Calculated properties

With r2SCAN meta-GGA, we obtain for intermetallic Sc₄Au₃Sn [R3̄m] a volume of 20.4 Å³/atom.